With PBEsol, we obtain for rutile TiO2 with 1 Mg for Ti and 2 Ta for Ti in 16 formula units (lowest arrangement found, stress-free, space group Cm, the ideal rutile cell's axes a ≤ b) (remark: the same calculation in PBEsol on the r2SCAN+rVV10 structure missed its lab check; the rutile cell can't hold a distortion that may lower it) an optical dielectric constant along the a axis of 6.69, an electronic dielectric constant ε<sub>∞</sub> along b of 6.69 and an ε<sub>∞</sub> along c of 7.89.

Calculations on the first intermediate in the aqueous cleavage of the Si-N bond of Si(OH)3-NHSiH3 (a cluster model of silicon nitride) by F⁻ with NH4⁺ (3 further explicit waters, etchant at 1 mol/L, its parts already together, associative path; at this point: adduct) with B3LYP-D4/C-PCM yield a Si–N_LG distance (LG: leaving group) of 1.738 Å, a length of the new Si-F bond of 1.778 Å and a ∠(new bond, bond to LG) of 88 degrees.